First-principles data

compound & symmetry & system & experiment & method & remark & electron work function [eV] \\
\hline
C54 titanium digermanide(100) surface & Fddd, #70 & slab thickness = 11.2 Å & - & DFT-LDA & - & 4.30 \\
Cr & Im-3m & (001) surface, 9.9 Å film & Cr (Im-3m): work function = 4.5 eV (approximate) & DFT (r2SCAN) & doubtful & 4.02 \\
hexagonal CoMn(11-20) surface & P-6m2, #187 & slab thickness = 7.3 Å & - & WC & doubtful & 4.09 \\
LuN & Fm-3m & (001) surface, 14.3 Å film & - & DFT (PBE) & - & 3.11 \\